Calculations on ZrCp(NMe2)3 adsorbed on 4H-SiC(0001), with one OH on each top Si atom (adsorbed without dissociation, 1.02/nm²) with r2SCAN+rVV10 (remark: an idealized termination) yield a surface distortion energy of 0.06 eV, an E_def(adsorbate) of 0.20 eV, an adsorbate-surface interaction energy relative to the deformed fragments of -1.03 eV and a nonlocal dispersion contribution to the adsorption energy of -0.72 eV.
Calculations on an O atom (neighbours Zn at 2.04 Å (which has 4 O), In at 2.15 Å (6 O), In at 2.18 Å (6 O), In at 2.41 Å (6 O)) in In-Zn-O in the amorphous phase (In:Zn at. ratio 1:1) (undefected host, quenched structure no. 4) with r2SCAN (remark: not checked against measurements; a learned potential made the glass) yield an initial-state O 1s core-level binding energy shift relative to the O average in the defect-free film of -0.27 eV.
With rev-vdW-DF2//r2SCAN+rVV10, we obtain for the reaction phenol → C6H5O* + H* (by C-H scission) on bare Mo(110) (1.12 nm² cell) (remark: r2SCAN+rVV10 missed its lab check on barriers) a transition-state energy relative to the adsorbed state of 0.88 eV and a transition-state energy relative to the separated reactants of -1.80 eV.
With ωB97M-V/SMD//B3LYP-D4 with no outer waters, we obtain for the [ZrCl(OH)₂(H₂O)₃]⁺ cation in water (distorted octahedral singlet complex) a Zr–Cl Wiberg bond index of 0.76, a lowest Zr–hydroxide bond order (Wiberg) of 1.00, a max. WBI(Zr–OH) of 1.02, a minimum Zr–water Wiberg bond order of 0.32 and a largest Zr–O(water) Wiberg bond index of 0.34.
With scalar-relativistic CCSD(T), we obtain for an isolated pair of neutral Cl and Rb atoms (lowest electronic state found, spin-unrestricted) (remark: unlike r2SCAN's) a net number of unpaired electrons at 1.1 Å of 0.00.
Calculations on AlBr⁺ formation from gas-phase AlBr₂ (e⁻ + AlBr₂ → AlBr⁺ + Br + 2e⁻) with PBE0-D3(BJ)//ωB97X-D3(BJ) (remark: not checked against measurements) yield a thermodynamic threshold energy at 0 K of 11.44 eV.
Calculations on an H atom (of a hydroxyl; nearest O at 1.004 and 1.67 Å; its O has Ga at 1.84 Å (which has 4 O), In at 2.12 Å (5 O)) at interstitial H (charge +1; as a hydroxyl; nearest metals Ga at 2.4 Å, In at 2.6 Å, Zn at 2.7 Å, Zn at 2.7 Å and Ga at 2.9 Å) in amorphous InGaZnO4 (cooled at 3 K/ps) with r2SCAN (remark: such values missed their lab check, which had only other elements; a learned potential made the glass) yield a ²H C_Q of 0.185 MHz and a quadrupolar asymmetry of 0.10.
With B2GP-PLYP-D3(BJ)//ωB97X-D3(BJ), we obtain for the HfF⁺ + NH₂⁻ channel in the electron-impact ion-pair dissociation of gas-phase HfF(NH₂) (remark: not checked against measurements; the spin-orbit correction may lower a closed shell slightly too much) a thermodynamic threshold energy at 0 K of 10.94 eV.
Calculations on the (314̄0) 180° domain wall in wurtzite BeO (IDB* inversion domain boundary, kinks every 3½ unit cells, wall step by motion of these kinks, biaxial strain of +4% normal to the c axis) with LDA on r2SCAN+rVV10 geometries (remark: not checked against measurements) yield a domain-wall energy of 226.5 mJ/m² and a domain-wall sideways-motion barrier per unit area (entire wall advancing one step) of 118.1 mJ/m².
With transition-state theory on r2SCAN+rVV10, we obtain for the reaction HfCp2Me2 → Hf(C5H5)2Me* + Me* (HfCp2Me2 = bis(cyclopentadienyl)dimethylhafnium) at a full inhibitor layer of (dimethylamino)trimethylsilane (bound by SiMe3(NMe2) → SiC5H14N* + ½ H2; 2.0 per nm²) on clean W(110) (1.48 nm² supercell, gas pressure 10 Pa) (remark: not checked against measurements; a product has no bond to the surface, and might desorb; the inhibitors move aside, over an unknown barrier; with estimated vibrations) a log10 of the rate constant of the reverse reaction in s⁻¹ at 250 °C of -0.9.
Calculations on SnH₂⁻ formation from gaseous SnH₂(C₂H₄) by electron-induced dipolar dissociation with loss of C₂H₄⁺ with CCSD(T)//ωB97X-D3(BJ) (remark: not checked against measurements) yield a thermodynamic threshold energy at 0 K of 9.80 eV.
With r2SCAN+rVV10, we obtain for wurtzite Al0.75Sc0.25N with compensating vacancies on 4.17% of the cation sites and compensating vacancies on 4.17% of the N sites (stress-free, one quasi-random Al34Sc12N46 cell) a mean Born effective charge of aluminum at right angles to the c axis of 2.58 e, a mean Born dynamical charge of Al along [0001] or [001] (c axis) of 2.65 e, a mean Born effective charge of scandium at right angles to the c axis of 3.00 e, a mean Born dynamical charge of Sc along [0001] or [001] (c axis) of 3.30 e, a mean Born effective charge of nitrogen at right angles to the c axis of -2.69 e and a mean Born dynamical charge of N along [0001] or [001] (c axis) of -2.82 e.